{"formula": "Ti2PoO6", "sg": "C2/m", "xc": "r2SCANh", "remark": "without LO-TO splitting", "maximum zone-center phonon frequency (no LO-TO splitting) [cm^-1]": 753}
{"formula": "PbSn2S5", "sg": "Pnma, no. 62", "xc": "DD-RSH-CAM with spin-orbit coupling", "calculated band gap [eV]": 1.33}